Computed values

Calculations on NdRe$_2$B$_2$ (space group Fddd) with PBE yield a ρ$_{calc}$ of 11.49 g cm⁻³ and a D(E$_F$) of 0.59 per eV per atom.
With r2SCAN, we obtain for Mg$_2$Zr (space group P$\bar{3}$m1) a ρ$_{calc}$ of 3.45 g cm⁻³, an energy of cohesion of 2.99 eV per atom and a D(E$_F$) of 0.507 per eV per atom.
Calculations on KCdTl (space group Imma) with r2SCAN yield a ρ$_{calc}$ of 6.29 g cm⁻³, a ΔE vs. competing phases of 58 meV/atom, an energy of cohesion of 1.44 eV per atom and a D(E$_F$) of 0.47 per eV per atom.
Calculations on K$_4$Ba$_7$Te$_8$ (space group C2/m) with r²SCAN+rVV10 yield a ρ$_{calc}$ of 3.76 g cm⁻³, an energy of cohesion of 3.76 eV per atom and a D(E$_F$) of 0.11 per eV per atom.
Calculations on Mg$_5$Au$_5$Sn$_7$ (space group P3m1) with r2SCAN yield a ρ$_{calc}$ of 7.93 g cm⁻³, a ΔE vs. competing phases of 27 meV/atom, an energy of cohesion of 3.24 eV per atom and a D(E$_F$) of 0.31 per eV per atom.
With r²SCAN+U, we obtain for Tl2CoPdF6 (space group P4/mmm) a ρ$_{calc}$ of 7.62 g cm⁻³ and a ΔE vs. competing phases of 16 meV/atom.
Calculations on GdFeTiO$_5$ (space group Pbam) with r²SCAN+U yield a ρ$_{calc}$ of 6.03 g cm⁻³ and a ΔE vs. competing phases of 9 meV/atom.
With r2SCAN, we obtain for TiMnPt (space group Pnma) a ρ$_{calc}$ of 10.79 g cm⁻³, a ΔE vs. competing phases of 47 meV/atom, an energy of cohesion of 5.19 eV per atom and a D(E$_F$) of 0.63 per eV per atom.
Calculations on Li4SnS4 (space group I41) with r2SCAN yield a ρ$_{calc}$ of 2.29 g cm⁻³, a ΔE vs. competing phases of 63 meV/atom and an energy of cohesion of 3.52 eV per atom. Measurements on Li4SnS4 (orthorhombic, Pnma) find a density of 2.6 g/cm³ (100 K, X-ray density).
Calculations on Rb$_2$FeCl$_4$ (space group I4/mmm) with r²SCAN+U+rVV10 yield a ρ$_{calc}$ of 3.10 g cm⁻³ and a ΔE vs. competing phases of -7 meV/atom.
Calculations on CuZn(OH)$_4$ (space group Pc) with r²SCAN+rVV10 yield a ρ$_{calc}$ of 3.96 g cm⁻³, a ΔE vs. competing phases of 35 meV/atom and an energy of cohesion of 3.75 eV per atom.
With r2SCAN, we obtain for ScTiGe$_4$ (space group Amm2) a ρ$_{calc}$ of 6.18 g cm⁻³, an energy of cohesion of 4.53 eV per atom and a D(E$_F$) of 0.30 per eV per atom.
Calculations on ZnCl$_2$ (space group Pbcn) with r2SCAN yield a ρ$_{calc}$ of 3.73 g cm⁻³, a ΔE vs. competing phases of 94 meV/atom and an energy of cohesion of 2.64 eV per atom. In experiments on ZnCl2 (phase not stated), the cohesive energy is 789.14 kJ/mol (atomisation enthalpy at 298 K). In experiments on ZnCl2 (tetragonal), the density is 2.91 g/cm³ (298 K).
Calculations on ZrBeP (space group P63/mmc) with r2SCAN yield a ρ$_{calc}$ of 5.30 g cm⁻³, a ΔE vs. competing phases of 164 meV/atom, an energy of cohesion of 5.18 eV per atom and a D(E$_F$) of 0.47 per eV per atom.
With r2SCAN, we obtain for FeSbTe (space group P2$_1$/c) a ρ$_{calc}$ of 7.91 g cm⁻³, a ΔE vs. competing phases of 82 meV/atom, an energy of cohesion of 3.17 eV per atom and a D(E$_F$) of 0.13 per eV per atom. Experimentally, it has a density of 7.97 g/cm³ (arsenopyrite type, 298 K, X-ray density).
With r²SCAN+rVV10, we obtain for Rb2Zn(SeO3)2 (space group R-3m) a ρ$_{calc}$ of 4.76 g cm⁻³, a ΔE vs. competing phases of -27 meV/atom and an energy of cohesion of 3.83 eV per atom.
With r2SCAN, we obtain for SrLaNiO$_4$ (space group I4mm) a ρ$_{calc}$ of 6.42 g cm⁻³, an energy of cohesion of 5.76 eV per atom and a D(E$_F$) of 0.07 per eV per atom.
Calculations on Ho$_5$In$_3$ (space group I422) with r2SCAN yield a ρ$_{calc}$ of 8.67 g cm⁻³, a ΔE vs. competing phases of 42 meV/atom and a D(E$_F$) of 0.76 per eV per atom.
With r2SCAN, we obtain for CsPb$_2$InO$_6$ (space group C2/m) a ρ$_{calc}$ of 6.06 g cm⁻³, a ΔE vs. competing phases of 7 meV/atom and an energy of cohesion of 3.90 eV per atom.
With PBE, we obtain for Na$_2$Nb$_3$B$_{12}$ (space group C2/m) a ρ$_{calc}$ of 4.54 g cm⁻³, an energy of cohesion of 6.14 eV per atom and a D(E$_F$) of 0.09 per eV per atom.
With r2SCAN, we obtain for CsC$_2$N$_3$ (space group Ima2) a ρ$_{calc}$ of 2.60 g cm⁻³ and an energy of cohesion of 5.15 eV per atom.
With r²SCAN+rVV10, we obtain for SrHgO2 (space group P63/mmc) a ρ$_{calc}$ of 6.69 g cm⁻³, a ΔE vs. competing phases of -131 meV/atom and an energy of cohesion of 3.97 eV per atom.
Calculations on YCuP2 (space group P4/nmm) with r2SCAN yield a ρ$_{calc}$ of 5.28 g cm⁻³, a ΔE vs. competing phases of 20 meV/atom, an energy of cohesion of 4.68 eV per atom and a D(E$_F$) of 0.22 per eV per atom.
With r²SCAN+rVV10, we obtain for TcBr$_3$ (space group C2/c) a ρ$_{calc}$ of 5.43 g cm⁻³, a ΔE vs. competing phases of 26 meV/atom and an energy of cohesion of 3.28 eV per atom.
Calculations on RbSn (space group C2/c) with r2SCAN yield a ρ$_{calc}$ of 3.84 g cm⁻³, a ΔE vs. competing phases of -128 meV/atom and an energy of cohesion of 2.37 eV per atom.
With r²SCAN+U, we obtain for LiMgFeF6 (space group Cmmm) a ρ$_{calc}$ of 3.42 g cm⁻³ and a ΔE vs. competing phases of 12 meV/atom.
With r²SCAN+rVV10, we obtain for Fe$_3$Co$_3$Si$_2$ (space group P$\bar{4}$m2) a ρ$_{calc}$ of 7.72 g cm⁻³, a ΔE vs. competing phases of -18 meV/atom, an energy of cohesion of 5.32 eV per atom and a D(E$_F$) of 0.19 per eV per atom.
With r²SCAN+D4, we obtain for SbBr2F (space group Ama2) a ρ$_{calc}$ of 4.32 g cm⁻³ and a ΔE vs. competing phases of 23 meV/atom.
Calculations on U4Co7Si6 (space group Im-3m) with r2SCAN yield a ρ$_{calc}$ of 9.81 g cm⁻³, a ΔE vs. competing phases of 170 meV/atom, an energy of cohesion of 5.28 eV per atom and a D(E$_F$) of 1.12 per eV per atom.
Calculations on Ta$_2$NiSe (space group P4/nmm) with r²SCAN+rVV10 yield a ρ$_{calc}$ of 12.30 g cm⁻³, an energy of cohesion of 6.45 eV per atom and a D(E$_F$) of 0.78 per eV per atom.
Calculations on metacinnabar (HgS) with r²SCAN+rVV10 yield a ρ$_{calc}$ of 7.54 g cm⁻³, an energy of cohesion of 2.11 eV per atom and a D(E$_F$) of 0.004 per eV per atom. Experiment gives it a density of 7.73 g/cm³ (β (black), powder) and a cohesive energy of 95 kcal/mol (four-coordinate structure).
Calculations on Na2Bi2Al2O7 (space group P-3) with r2SCAN yield a ρ$_{calc}$ of 5.30 g cm⁻³, a ΔE vs. competing phases of 43 meV/atom and an energy of cohesion of 4.78 eV per atom.